Mn6Ga2C(101) surface (space group P4/mmm), terminated by half a plane of Mn over MnGa | r²SCAN | surface energy γ: 1.8 J m-2
Ca2Pt2Al(110) surface (space group C2/c), terminated by Ca over Pt | r²SCAN | surface energy γ: 1.0 J m-2
Sc2GeS4 (space group Pnma), (001) surface, ending in S over Ge | r²SCAN | surface energy γ: 0.4 J m-2
LaSnO (space group P4/nmm), (100) surface, ending in half a plane of LaSnO over LaSnO | r²SCAN | surface energy γ: 0.8 J m-2
boron subarsenide (B6As), (01-12) face, terminated by 3 B over As | r²SCAN | surface energy γ: 2.4 J m-2
perovskite Mn2CrSbO6(010) surface, terminated by 2 O over MnO | r2SCAN+U | surface energy γ: 1.6 J m-2
Al2Te2Se(110) surface (space group Imm2), terminated by Te over Al | r2SCAN+rVV10 | surface energy γ: 0.5 J m-2
Ba4YSbO8(101) surface (space group Cmmm), terminated by O over Ba4YSbO6 | r²SCAN | surface energy γ: 0.9 J m-2
C2H6K3O8P(010) surface (space group P-1), terminated by half a plane of K over H | r2SCAN+rVV10 | surface energy γ: 0.4 J m-2
pyroxmangite (MnSiO3) (space group P-1), (01-1) surface, ending in O (out of MnSiO4) over Mn, O, MnSiO3 (out of MnSiO4), O, MnSi, MnO2, 2 O, MnSi2O2, O, MnO3 and MnSi2 | r2SCAN+U | surface energy γ: 0.7 J m-2
Co3GaGe2(10-11) surface (space group P6/mmm), terminated by half a plane of Co over Ge | r²SCAN | surface energy γ: 1.8 J m-2
Nb10Si7(10-10) surface (space group P-31m), terminated by 2 Si over 2 Nb | r²SCAN | surface energy γ: 2.3 J m-2